First-principles data

At the r2SCAN meta-GGA level, SrPt₂GeSi (P4/nmm, No. 129) shows a maximum ρλ over the transport axes of 89.2 ×10⁻¹⁶ Ω m².
At the r2SCAN meta-GGA level, Y₂RhIrAl₄ (Amm2, No. 38) shows a maximum ρλ over the transport axes of 17.6 ×10⁻¹⁶ Ω m².
At the r²SCAN+rVV10 level, ZrTe3 (P21/m) shows a maximum ρλ over the transport axes of 339 ×10⁻¹⁶ Ω m².
According to r2SCAN meta-GGA, Zr₂Ni₂Si (C2/c, No. 15) has a maximum ρλ over the transport axes of 18.1 ×10⁻¹⁶ Ω m².
At the r2SCAN meta-GGA level, Ti₂Pd₅Pt₅ (C2/m, No. 12) shows a maximum ρλ over the transport axes of 17.8 ×10⁻¹⁶ Ω m².
According to r2SCAN meta-GGA, Y₂Cu₃Al (P6₃/mmc, No. 194) has a maximum ρλ over the transport axes of 15.9 ×10⁻¹⁶ Ω m².
According to r2SCAN meta-GGA, Zr₉Mo₄B (P6₃/mmc, No. 194) has a maximum ρλ over the transport axes of 36.9 ×10⁻¹⁶ Ω m².
According to r2SCAN meta-GGA, BaPtCuAl₅ (Imm2, No. 44) has a maximum ρλ over the transport axes of 21.7 ×10⁻¹⁶ Ω m².
According to r²SCAN+rVV10, TaWSe₄ (P-6m2, No. 187) has a maximum ρλ over the transport axes of 373 ×10⁻¹⁶ Ω m² and a degree of transport spin polarisation of -7 %.
According to r2SCAN meta-GGA, Ba₃MgZn₃ (Cmcm, No. 63) has a maximum ρλ over the transport axes of 41.5 ×10⁻¹⁶ Ω m² and a degree of transport spin polarisation of 13 %.
According to r2SCAN meta-GGA, cementite (Fe3C) (Pnma) has a maximum ρλ over the transport axes of 15.7 ×10⁻¹⁶ Ω m² and a degree of transport spin polarisation of 58 %.
At the r2SCAN meta-GGA level, Sr₂GaSn (P2₁/m, No. 11) shows a maximum ρλ over the transport axes of 116 ×10⁻¹⁶ Ω m².
At the r2SCAN meta-GGA level, Ba₃Al₄ (Immm, No. 71) shows a maximum ρλ over the transport axes of 127 ×10⁻¹⁶ Ω m² and a degree of transport spin polarisation of -17 %.
At the r2SCAN meta-GGA level, MnAg₂Au (I4/mmm, No. 139) shows a maximum ρλ over the transport axes of 16.9 ×10⁻¹⁶ Ω m².
According to r2SCAN meta-GGA, Sc₃Fe (Cmcm, No. 63) has a maximum ρλ over the transport axes of 57.4 ×10⁻¹⁶ Ω m².
At the r2SCAN meta-GGA level, TiNbZn₄ (Pmmm, No. 47) shows a maximum ρλ over the transport axes of 30.4 ×10⁻¹⁶ Ω m².